Computed values

crystal  space group  system  lab value  functional  remark  result
FeAl6  Cmcm  As_Al (site 3 of 3), 1 in 24  -  PET-OMat-S (machine-learned potential)  -  ΔE_sub 0.90 eV
BaAu3Ge  I4mm  -  -  r2SCAN meta-GGA  -  heat of formation -0.56 eV/atom
ZrWMo2S8  P-6m2  neutral V_S (site 2 of 4), 36-atom cell  -  r2SCAN+rVV10  -  N(E) within ~0.4 eV of E_F 0.155 states/eV per atom
PdAuSb2  P-3m1  (10-10) surface, 14.7 Å film  -  r2SCAN meta-GGA  -  N(E) within ~0.2 eV of E_F 0.443 states/eV per atom
TaNb2WP4  Pmm2  neutral Ta_Nb (site 1 of 2), 32-atom cell, from the pure elements  -  DFT (PBEsol)  -  formation energy E_f 0.18 eV
(101)-oriented Mg2Sc2Co surface  I4/mmm  12.3 Å film  -  r2SCAN meta-GGA  -  E_surf 1.45 J m⁻²
CsTlZn2Sb2  P-3m1  -  -  r2SCAN+SOC  doubtful: it includes the strain energy of another functional's geometry  heat of formation -0.27 eV/atom
Ti3InS6  R-3  neutral V_Ti (site 1 of 2), 40-atom cell  -  r2SCAN meta-GGA  -  average outward displacement of the defect's nearest neighbors 0.076 angstrom; max. displacement of host atoms 0.141 angstrom
MgCuP  P63mc  -  -  PET-MAD-S 1.6 (machine-learned potential)  -  heat of formation -0.46 eV/atom
(010)-oriented Cd2HgSeTe2 surface  Cmc21  7.8 Å film  -  PBEsol+D3  -  E_vac − E_VBM 5.43 eV
FeCo2Ni  P3m1  -  -  r2SCAN meta-GGA  -  N(E) within ~0.4 eV of E_F 0.795 states/eV per atom; spin polarization around the Fermi energy -67.33 %; max. atomic spin moment m_s 2.755 μ_B
Si2N2O  Cmc21  Cd substituting for Si, 1 in 16  -  mBEEF  -  total magnetic moment per cell 2 μ_B; max. atomic spin moment m_s 0.531 μ_B
ZrNbRuC  P-6m2  -  -  DFT (PBEsol)  -  N(E) within ~0.2 eV of E_F 0.607 states/eV per atom; Voigt–Reuss–Hill shear modulus 84.78 GPa; Young's modulus E in the Hill approximation 225.6 GPa; elastic tensor component C11 360.5 GPa; elastic tensor component C12 137.5 GPa; elastic tensor component C13 150.5 GPa
(100)-oriented Ge3Si2C surface  I-4m2  5.5 Å film, hydrogen-capped  -  vdW-DF3-opt2  -  E_vac − E_VBM 4.32 eV
Fe5Ag2Pt2Ni  Pmm2  -  -  DFT (PBEsol)  -  heat of formation 0.09 eV/atom
CrHfCN  P4/mmm  -  -  PBEsol+DMFT  -  largest lasting magnetic moment of any d shell in the paramagnetic regime 2.778 μ_B; maximum equal-time d-shell moment 3.072 μ_B
Ti5NbC3N3  P3m1  O_N (site 3 of 3), 1 in 12  -  HSE06 hybrid DFT  doubtful: it includes the strain energy of another functional's geometry  ΔE_sub -1.86 eV
La2Se3  R-3c  -  La2Se3 (I-43d): band gap 2.3 eV  r2SCAN meta-GGA  -  calculated band gap E_g 2.71 eV
Sn5S6Se4  C2/m  two-dimensional crystal, 2 layers  -  r2SCAN+D3(BJ)  -  E_vac − E_VBM 6.50 eV
TiW5PtAl  Pmm2  -  -  EAM (force field)  -  Debye temperature from elastic constants 348.4 K
(010)-oriented CsHgBrI2 surface  P21/m  16.8 Å film  -  r2SCAN meta-GGA  -  nearest-neighbor distance averaged over all atoms 2.874 angstrom; slab thickness d between the centres of the outermost atoms 14.17 angstrom; separation of the closest pair of atoms 2.588 angstrom
Cr2CuAgSbS6  C2  -  -  PBEsol+SOC  -  max. atomic spin moment m_s 2.683 μ_B; largest orbital moment magnitude on any atom 0.027 μ_B
TiNb5Ta2C6  Amm2  -  -  HSE06 hybrid DFT  -  heat of formation -0.72 eV/atom
Ba4Ag3Al  Pmm2  -  -  r2SCAN meta-GGA  -  mass density 5.078 g/cm³; nearest-neighbor distance averaged over all atoms 3.145 angstrom; unit cell dimension a 4.820 angstrom; unit-cell edge length b 4.932 angstrom; lattice constant c 12.38 angstrom; mean nearest-neighbour (NN) distance of silver for a coordination number of 2 2.873 angstrom